According to optPBE-vdW, HfZr2S5Te (space group P1, No. 1) (+2% biaxial strain in the (001) plane) (remark: doubtful) has an electron band mass of 0.74 m_e.